When Li2MnO3 (C2/m) is measured, the density is 3.9 g/cm³ (monoclinic).
Task: estimate the r²SCAN result for layered Li2MnO3.
Answer: mass density 3.95 g cm⁻³, energy above the convex hull of competing phases -83 meV atom⁻¹ and cohesive energy Ec 4.74 eV per atom

Q: What does r²SCAN give for Rb2NiCl6 (No. 225)?
A: The average volume per atom is 26 Å3/atom.

Task: estimate the r²SCAN result for Na2Ba2(O2)3 (No. 199).
Answer: average volume per atom 16 Å3/atom

In the lab, MnO(OH)2 (amorphous) shows a density of 2.58 g/cm³.
Q: What does r2SCAN+U give for manganous acid (No. 1)?
A: The mass density is 3.47 g cm⁻³ and the energy above the convex hull of competing phases is 30 meV atom⁻¹.

Task: estimate the r²SCAN result for HfCr6Be6 (Immm) (no spin).
Answer: formation energy 0.1 eV per atom

Q: What does r²SCAN give for potassium tetrafluoroferrate(III) (No. 160)?
A: The mass density is 3.35 g cm⁻³, the energy above the convex hull of competing phases is 35 meV atom⁻¹ and the cohesive energy Ec is 4.30 eV per atom.

Task: estimate the HSE result for Mg2Zn5Te7 (No. 119).
Answer: calculated band gap 2.4 eV

Task: estimate the r2SCAN+rVV10 result for CsSnIO6 (No. 149).
Answer: formation energy -1.2 eV per atom

Task: estimate the r²SCAN result for UNiSb2 (No. 129).
Answer: magnetization M 0.0 μ_B/atom

Task: estimate the r²SCAN result for Ti4VN5 (No. 139) (nonmagnetic calculation).
Answer: average volume per atom 9 Å3/atom

Task: estimate the r2SCAN+rVV10 result for Ti3Se3SBr4 (No. 6).
Answer: average volume per atom 25 Å3/atom

Q: What does r2SCAN+U give for BaFeGaO4 (P63)?
A: The calculated min. direct gap is 3.24 eV.

Task: estimate the r2SCAN+U result for Lu2CoRhO6 (No. 14).
Answer: modulus of rigidity (G) 96 GPa and Young's modulus 253 GPa

Task: estimate the HSE result for RbTl4Br5 (No. 63).
Answer: calculated band gap 3.0 eV

Q: What does r²SCAN give for ThUAs2 (No. 166)?
A: The mass density is 9.73 g cm⁻³, the energy above the convex hull of competing phases is 13 meV atom⁻¹, the cohesive energy Ec is 5.68 eV per atom and the N(EF) is 0.76 per eV per atom.

Task: estimate the GGA-PBEsol result for KNbOF3 (No. 99).
Answer: energy width W of the d bands nearest the Fermi level 1.82 eV, largest hopping integral in the frontier d bands 0.226 eV and frontier d-level spread 0.00 eV

Q: What does DD-RSH-CAM with spin-orbit coupling give for Sr3PbI4F4 (No. 99)?
A: The calculated band gap is 3.7 eV.

In experiments on La2Ti2O7 (P21), the density is 5.6 g/cm³.
Q: What does r²SCAN give for La2Ti2O7 (Cmc21)?
A: The mass density is 5.78 g cm⁻³, the energy above the convex hull of competing phases is 6 meV atom⁻¹ and the cohesive energy Ec is 7.01 eV per atom.

Q: What does r²SCAN give for NiMnTe2 (P-3m1)?
A: The mass density is 7.05 g cm⁻³, the cohesive energy Ec is 3.42 eV per atom and the N(EF) is 0.25 per eV per atom.

Q: What does r2SCAN+rVV10 with independent particles and HSE06's gap, at 589 nm give for Na2Sr(OH)2S·6H2O (No. 99) (gap: HSE06, wavelength: 589, thickness: 500)?
A: The n at 589 nm (for ħω < direct Eg) is 1.66 and the double refraction at 589 nm (if that is longer than the direct-gap wavelength) is 0.009.

In experiments on AgLaOS (P4/nmm), the density is 6.3 g/cm³ (directly measured, not from X-ray cell, measured density).
Task: estimate the HSE result for AgLaOS (No. 129).
Answer: calculated min. direct gap 2.36 eV, mass density 6.50 g cm⁻³ and energy above the convex hull of competing phases -2 meV atom⁻¹

Task: estimate the r2SCAN+U result for K2CaCoF6 (No. 123).
Answer: maximum magnetic moment on an individual atom 2.63 μB, Js 0.00 T and min(E_non-FM) − EFM -13 meV per magnetic atom

Q: What does r2SCAN+rVV10 give for NaRhI4 (No. 13)?
A: The mass density is 5.29 g cm⁻³, the energy above the convex hull of competing phases is 116 meV atom⁻¹ and the cohesive energy Ec is 2.74 eV per atom.

Task: estimate the GGA-PBE result for TiMoAs4 (No. 8).
Answer: formation energy -0.5 eV per atom